Computed values

At the rev-vdW-DF2 level, Hacac adsorbed on Ni/Si-terminated NiSi(010) (axes b < a < c) (Hacac: acetylacetone (enol)) (remark: this method missed its lab check) shows a binding energy to the surface (negative if bound) of -2.26 eV and an E_form (ref. CH4(g), H2O(g), H2(g)) of 3.04 eV.